Calculations on tetragonal La2Rh5Sb2 (P4/mmm) with r2SCAN meta-GGA yield a Drude plasma energy ħΩ_p of 3.18 eV, an RMS Fermi velocity of 4.52 ×10⁵ m/s, a resistivity–mean free path product (ρλ) of 24.7 ×10⁻¹⁶ Ω m², a smallest principal plasma frequency of 3.15 eV, a maximum Drude plasma frequency of 3.23 eV and an electrical resistivity times electron mean free path (ρ·λ) for transport along the best axis of 23.8 ×10⁻¹⁶ Ω m².

Calculations on tetragonal BaY2In2 (P4/mbm) with r2SCAN meta-GGA yield a Drude plasma energy ħΩ_p of 2.83 eV, an RMS Fermi velocity of 3.64 ×10⁵ m/s, a resistivity–mean free path product (ρλ) of 24.8 ×10⁻¹⁶ Ω m², a smallest principal plasma frequency of 2.03 eV, a maximum Drude plasma frequency of 3.96 eV and an electrical resistivity times electron mean free path (ρ·λ) for transport along the best axis of 14.3 ×10⁻¹⁶ Ω m².

Calculations on Y2Sc3Si4 (Pnma) with r2SCAN meta-GGA yield a Drude plasma energy ħΩ_p of 1.62 eV, an RMS Fermi velocity of 1.60 ×10⁵ m/s, a resistivity–mean free path product (ρλ) of 33.5 ×10⁻¹⁶ Ω m², a smallest principal plasma frequency of 1.24 eV, a maximum Drude plasma frequency of 1.98 eV and an electrical resistivity times electron mean free path (ρ·λ) for transport along the best axis of 23.1 ×10⁻¹⁶ Ω m².

With r2SCAN meta-GGA, we obtain for tetragonal YPd5S (P4/mmm) a Drude plasma energy ħΩ_p of 2.95 eV, an RMS Fermi velocity of 2.94 ×10⁵ m/s, a resistivity–mean free path product (ρλ) of 19.4 ×10⁻¹⁶ Ω m², a smallest principal plasma frequency of 2.86 eV, a maximum Drude plasma frequency of 2.99 eV and an electrical resistivity times electron mean free path (ρ·λ) for transport along the best axis of 18.0 ×10⁻¹⁶ Ω m².

Calculations on Y3FeCo6Ni2 (R-3m) with r2SCAN meta-GGA yield a Drude plasma energy ħΩ_p of 3.31 eV, an RMS Fermi velocity of 2.82 ×10⁵ m/s, a resistivity–mean free path product (ρλ) of 14.8 ×10⁻¹⁶ Ω m², a smallest principal plasma frequency of 3.07 eV, a maximum Drude plasma frequency of 3.75 eV and an electrical resistivity times electron mean free path (ρ·λ) for transport along the best axis of 12.3 ×10⁻¹⁶ Ω m².

With r²SCAN+rVV10, we obtain for monoclinic Y4SiTe2S (P2/m) a Drude plasma energy ħΩ_p of 3.46 eV, an RMS Fermi velocity of 5.68 ×10⁵ m/s, a resistivity–mean free path product (ρλ) of 24.5 ×10⁻¹⁶ Ω m², a smallest principal plasma frequency of 2.46 eV, a maximum Drude plasma frequency of 4.03 eV and an electrical resistivity times electron mean free path (ρ·λ) for transport along the best axis of 18.9 ×10⁻¹⁶ Ω m².

With r2SCAN meta-GGA, we obtain for Zr3Co2Ir (Cmmm) a Drude plasma energy ħΩ_p of 4.31 eV, an RMS Fermi velocity of 4.44 ×10⁵ m/s, a resistivity–mean free path product (ρλ) of 12.7 ×10⁻¹⁶ Ω m², a smallest principal plasma frequency of 3.64 eV, a maximum Drude plasma frequency of 4.92 eV and an electrical resistivity times electron mean free path (ρ·λ) for transport along the best axis of 9.84 ×10⁻¹⁶ Ω m².

With r2SCAN meta-GGA, we obtain for tetragonal BaMg2RuGa (P4/mmm) a Drude plasma energy ħΩ_p of 3.65 eV, an RMS Fermi velocity of 5.58 ×10⁵ m/s, a resistivity–mean free path product (ρλ) of 22.5 ×10⁻¹⁶ Ω m², a smallest principal plasma frequency of 3.28 eV, a maximum Drude plasma frequency of 4.30 eV and an electrical resistivity times electron mean free path (ρ·λ) for transport along the best axis of 16.5 ×10⁻¹⁶ Ω m².

With r2SCAN meta-GGA, we obtain for tetragonal TiPd6Sn (P4/mmm) a Drude plasma energy ħΩ_p of 2.88 eV, an RMS Fermi velocity of 4.62 ×10⁵ m/s, a resistivity–mean free path product (ρλ) of 28.7 ×10⁻¹⁶ Ω m², a smallest principal plasma frequency of 2.85 eV, a maximum Drude plasma frequency of 2.89 eV and an electrical resistivity times electron mean free path (ρ·λ) for transport along the best axis of 28.5 ×10⁻¹⁶ Ω m².

Calculations on tetragonal Sc4MgHf (P4/mmm) with r2SCAN meta-GGA yield a Drude plasma energy ħΩ_p of 2.18 eV, an RMS Fermi velocity of 2.62 ×10⁵ m/s, a resistivity–mean free path product (ρλ) of 29.2 ×10⁻¹⁶ Ω m², a smallest principal plasma frequency of 0.82 eV, a maximum Drude plasma frequency of 2.60 eV and an electrical resistivity times electron mean free path (ρ·λ) for transport along the best axis of 20.8 ×10⁻¹⁶ Ω m².

With r2SCAN meta-GGA, we obtain for tetragonal La2Pd4InGe3 (P-4m2) a Drude plasma energy ħΩ_p of 4.35 eV, an RMS Fermi velocity of 5.13 ×10⁵ m/s, a resistivity–mean free path product (ρλ) of 14.3 ×10⁻¹⁶ Ω m², a smallest principal plasma frequency of 3.46 eV, a maximum Drude plasma frequency of 4.73 eV and an electrical resistivity times electron mean free path (ρ·λ) for transport along the best axis of 11.9 ×10⁻¹⁶ Ω m².

With r²SCAN+rVV10, we obtain for orthorhombic Y4GeTe3 (Cmmm) a Drude plasma energy ħΩ_p of 3.49 eV, an RMS Fermi velocity of 5.91 ×10⁵ m/s, a resistivity–mean free path product (ρλ) of 24.9 ×10⁻¹⁶ Ω m², a smallest principal plasma frequency of 3.43 eV, a maximum Drude plasma frequency of 3.61 eV and an electrical resistivity times electron mean free path (ρ·λ) for transport along the best axis of 24.0 ×10⁻¹⁶ Ω m².

With r2SCAN meta-GGA, we obtain for Ca3Mg9Zn2 (Immm) a Drude plasma energy ħΩ_p of 5.04 eV, an RMS Fermi velocity of 6.65 ×10⁵ m/s, a resistivity–mean free path product (ρλ) of 13.8 ×10⁻¹⁶ Ω m², a smallest principal plasma frequency of 4.37 eV, a maximum Drude plasma frequency of 5.52 eV and an electrical resistivity times electron mean free path (ρ·λ) for transport along the best axis of 12.3 ×10⁻¹⁶ Ω m².

Calculations on rhombohedral Ti2CuAl3 (R-3m) with r2SCAN meta-GGA yield a Drude plasma energy ħΩ_p of 3.47 eV, an RMS Fermi velocity of 4.22 ×10⁵ m/s, a resistivity–mean free path product (ρλ) of 17.8 ×10⁻¹⁶ Ω m², a smallest principal plasma frequency of 3.33 eV, a maximum Drude plasma frequency of 3.74 eV and an electrical resistivity times electron mean free path (ρ·λ) for transport along the best axis of 15.1 ×10⁻¹⁶ Ω m².

Calculations on tetragonal Mg4Rh5Ga (P4/mmm) with r2SCAN meta-GGA yield a Drude plasma energy ħΩ_p of 6.12 eV, an RMS Fermi velocity of 7.23 ×10⁵ m/s, a resistivity–mean free path product (ρλ) of 9.73 ×10⁻¹⁶ Ω m², a smallest principal plasma frequency of 4.95 eV, a maximum Drude plasma frequency of 6.63 eV and an electrical resistivity times electron mean free path (ρ·λ) for transport along the best axis of 8.28 ×10⁻¹⁶ Ω m².

Calculations on orthorhombic Mn3Fe (Cmcm) with r2SCAN meta-GGA yield a Drude plasma energy ħΩ_p of 3.01 eV, an RMS Fermi velocity of 2.74 ×10⁵ m/s, a resistivity–mean free path product (ρλ) of 17.1 ×10⁻¹⁶ Ω m², a smallest principal plasma frequency of 2.43 eV, a maximum Drude plasma frequency of 3.84 eV and an electrical resistivity times electron mean free path (ρ·λ) for transport along the best axis of 11.1 ×10⁻¹⁶ Ω m².

Calculations on Ba8IrPt2In (P2/m) with r2SCAN meta-GGA yield a Drude plasma energy ħΩ_p of 1.60 eV, an RMS Fermi velocity of 2.79 ×10⁵ m/s, a resistivity–mean free path product (ρλ) of 55.8 ×10⁻¹⁶ Ω m², a smallest principal plasma frequency of 1.37 eV, a maximum Drude plasma frequency of 1.82 eV and an electrical resistivity times electron mean free path (ρ·λ) for transport along the best axis of 42.5 ×10⁻¹⁶ Ω m².

Calculations on LaZn2Al3 (C2/m) with r2SCAN meta-GGA yield a Drude plasma energy ħΩ_p of 3.50 eV, an RMS Fermi velocity of 5.46 ×10⁵ m/s, a resistivity–mean free path product (ρλ) of 23.9 ×10⁻¹⁶ Ω m², a smallest principal plasma frequency of 2.45 eV, a maximum Drude plasma frequency of 4.22 eV and an electrical resistivity times electron mean free path (ρ·λ) for transport along the best axis of 17.5 ×10⁻¹⁶ Ω m².

With r2SCAN meta-GGA, we obtain for tetragonal VMnCo2 (P4/mmm) a Drude plasma energy ħΩ_p of 4.01 eV, an RMS Fermi velocity of 3.78 ×10⁵ m/s, a resistivity–mean free path product (ρλ) of 13.3 ×10⁻¹⁶ Ω m², a smallest principal plasma frequency of 3.88 eV, a maximum Drude plasma frequency of 4.26 eV and an electrical resistivity times electron mean free path (ρ·λ) for transport along the best axis of 11.4 ×10⁻¹⁶ Ω m².

With r2SCAN meta-GGA, we obtain for tetragonal PdZnInGa (I4mm) a Drude plasma energy ħΩ_p of 7.07 eV, an RMS Fermi velocity of 9.65 ×10⁵ m/s, a resistivity–mean free path product (ρλ) of 10.4 ×10⁻¹⁶ Ω m², a smallest principal plasma frequency of 7.04 eV, a maximum Drude plasma frequency of 7.09 eV and an electrical resistivity times electron mean free path (ρ·λ) for transport along the best axis of 10.3 ×10⁻¹⁶ Ω m².

Calculations on tetragonal Ca3Zn2 (P42/mnm) with r2SCAN meta-GGA yield a Drude plasma energy ħΩ_p of 2.33 eV, an RMS Fermi velocity of 3.30 ×10⁵ m/s, a resistivity–mean free path product (ρλ) of 33.0 ×10⁻¹⁶ Ω m², a smallest principal plasma frequency of 2.06 eV, a maximum Drude plasma frequency of 2.79 eV and an electrical resistivity times electron mean free path (ρ·λ) for transport along the best axis of 23.4 ×10⁻¹⁶ Ω m².

With r2SCAN meta-GGA, we obtain for tetragonal Ti4Ni15Cu (P4/mmm) a Drude plasma energy ħΩ_p of 2.57 eV, an RMS Fermi velocity of 2.96 ×10⁵ m/s, a resistivity–mean free path product (ρλ) of 26.1 ×10⁻¹⁶ Ω m², a smallest principal plasma frequency of 1.88 eV, a maximum Drude plasma frequency of 2.86 eV and an electrical resistivity times electron mean free path (ρ·λ) for transport along the best axis of 19.8 ×10⁻¹⁶ Ω m².

Calculations on orthorhombic Mg5Ga2Sn2 (Cmce) with r2SCAN meta-GGA yield a Drude plasma energy ħΩ_p of 4.81 eV, an RMS Fermi velocity of 7.13 ×10⁵ m/s, a resistivity–mean free path product (ρλ) of 16.3 ×10⁻¹⁶ Ω m², a smallest principal plasma frequency of 3.29 eV, a maximum Drude plasma frequency of 5.44 eV and an electrical resistivity times electron mean free path (ρ·λ) for transport along the best axis of 13.2 ×10⁻¹⁶ Ω m².

Calculations on ZrTaP (Pnma) with r2SCAN meta-GGA yield a Drude plasma energy ħΩ_p of 3.26 eV, an RMS Fermi velocity of 3.87 ×10⁵ m/s, a resistivity–mean free path product (ρλ) of 19.5 ×10⁻¹⁶ Ω m², a smallest principal plasma frequency of 2.95 eV, a maximum Drude plasma frequency of 3.42 eV and an electrical resistivity times electron mean free path (ρ·λ) for transport along the best axis of 17.2 ×10⁻¹⁶ Ω m².

Calculations on ZrRuRhGa (F-43m) with r2SCAN meta-GGA yield a Drude plasma energy ħΩ_p of 1.51 eV, an RMS Fermi velocity of 4.24 ×10⁵ m/s and a resistivity–mean free path product (ρλ) of 99.6 ×10⁻¹⁶ Ω m².

With r2SCAN meta-GGA, we obtain for monoclinic Sr2Ga2Al (C2/m) a Drude plasma energy ħΩ_p of 2.66 eV, an RMS Fermi velocity of 4.02 ×10⁵ m/s, a resistivity–mean free path product (ρλ) of 29.4 ×10⁻¹⁶ Ω m², a smallest principal plasma frequency of 1.68 eV, a maximum Drude plasma frequency of 3.48 eV and an electrical resistivity times electron mean free path (ρ·λ) for transport along the best axis of 18.1 ×10⁻¹⁶ Ω m².

With r2SCAN meta-GGA, we obtain for tetragonal VPd9Ga2 (P4/mmm) a Drude plasma energy ħΩ_p of 2.97 eV, an RMS Fermi velocity of 2.67 ×10⁵ m/s, a resistivity–mean free path product (ρλ) of 16.4 ×10⁻¹⁶ Ω m², a smallest principal plasma frequency of 2.20 eV, a maximum Drude plasma frequency of 3.29 eV and an electrical resistivity times electron mean free path (ρ·λ) for transport along the best axis of 13.6 ×10⁻¹⁶ Ω m².

Calculations on tetragonal VIr2Zn (P4/mmm) with r2SCAN meta-GGA yield a Drude plasma energy ħΩ_p of 6.58 eV, an RMS Fermi velocity of 6.50 ×10⁵ m/s, a resistivity–mean free path product (ρλ) of 7.96 ×10⁻¹⁶ Ω m², a smallest principal plasma frequency of 6.45 eV, a maximum Drude plasma frequency of 6.84 eV and an electrical resistivity times electron mean free path (ρ·λ) for transport along the best axis of 7.21 ×10⁻¹⁶ Ω m².

Calculations on monoclinic Sc3Au2Ga4 (C2/m) with r2SCAN meta-GGA yield a Drude plasma energy ħΩ_p of 3.17 eV, an RMS Fermi velocity of 4.11 ×10⁵ m/s, a resistivity–mean free path product (ρλ) of 22.2 ×10⁻¹⁶ Ω m², a smallest principal plasma frequency of 2.61 eV, a maximum Drude plasma frequency of 3.90 eV and an electrical resistivity times electron mean free path (ρ·λ) for transport along the best axis of 15.0 ×10⁻¹⁶ Ω m².

Calculations on tetragonal Y5RhIr4 (P4/mmm) with r2SCAN meta-GGA yield a Drude plasma energy ħΩ_p of 3.21 eV, an RMS Fermi velocity of 5.66 ×10⁵ m/s, a resistivity–mean free path product (ρλ) of 31.0 ×10⁻¹⁶ Ω m², a smallest principal plasma frequency of 2.81 eV, a maximum Drude plasma frequency of 3.90 eV and an electrical resistivity times electron mean free path (ρ·λ) for transport along the best axis of 22.2 ×10⁻¹⁶ Ω m².

Calculations on hexagonal CeHg3 (P63/mmc) with r2SCAN meta-GGA yield a Drude plasma energy ħΩ_p of 3.55 eV, an RMS Fermi velocity of 4.18 ×10⁵ m/s, a resistivity–mean free path product (ρλ) of 17.3 ×10⁻¹⁶ Ω m², a smallest principal plasma frequency of 3.32 eV, a maximum Drude plasma frequency of 3.67 eV and an electrical resistivity times electron mean free path (ρ·λ) for transport along the best axis of 16.3 ×10⁻¹⁶ Ω m².

With r2SCAN meta-GGA, we obtain for tetragonal Mg2TaAl5 (I4/mmm) a Drude plasma energy ħΩ_p of 4.68 eV, an RMS Fermi velocity of 5.96 ×10⁵ m/s, a resistivity–mean free path product (ρλ) of 14.9 ×10⁻¹⁶ Ω m², a smallest principal plasma frequency of 3.47 eV, a maximum Drude plasma frequency of 5.19 eV and an electrical resistivity times electron mean free path (ρ·λ) for transport along the best axis of 12.1 ×10⁻¹⁶ Ω m².